CCSD(T)//ωB97X-D3(BJ) predicts that the gas-phase dissociation PhCOOH → C7H5O2 (SMILES [O]C(=O)c1ccccc1) + H (parent molecule: benzoic acid) (remark: not checked against measurements) has a BDE at 0 K of 4.67 eV.
PBE0-D3(BJ)//ωB97X-D3(BJ) gives the gas-phase dissociation CH2SiMe3 → CH3Si(CH2)CH3 + CH3 (parent molecule: trimethylsilylmethyl radical) (remark: not checked against measurements) a BDE at 0 K of 2.36 eV.